Task: estimate the r2SCAN meta-GGA result for Mg2RhZn3 intermetallic in R-3m.
Answer: elastic modulus c11 163 GPa, elastic modulus c12 66.5 GPa, elastic modulus c13 59.9 GPa, elastic modulus c33 219 GPa, elastic modulus c44 57.4 GPa and elastic modulus c14 10.3 GPa